First-principles data

AlN, antisite Al on the N sublattice, charge +1, spin 3/2, about C3v symmetry, nucleus: Al with 4 N at 1.87 to 1.90 Å, 4.91 Å from the atom with the most spin, mean of 6 alike by DD-PBE0 on HSE06 geometries (remark: the isotropic part lacks core polarization) => isotropic ²⁷Al HFCC 4.07 MHz, ²⁷Al anisotropic hyperfine constant b (A∥ = a + 2b) 0.55 MHz
θ-Al₂O₃, Al monovacancy, charge -1, spin 1, on the Al site with 4 O at a mean 1.77 Å, about C2h symmetry, nucleus: Al with 4 O at 1.75 to 1.80 Å, 4.33 Å from the atom with the most spin, mean of 4 alike by r2SCAN on HSE06 geometries (remark: the isotropic part lacks core polarization) => isotropic ²⁷Al HFCC 0.34 MHz, ²⁷Al anisotropic hyperfine constant b (A∥ = a + 2b) 0.15 MHz